bare Co(0001), Co atom (bonded to 7 C, and to 2 Co of the surface) of intact adsorbed CoCp(CO)2, coverage 1.19 per nm² by PBEsol ΔSCF on r²SCAN+rVV10 geometries (remark: its lab check passed, but had no case like this; less sure for a transition metal in a compound) => Co 2p3/2 core-level shift with respect to the substrate line 0.79 eV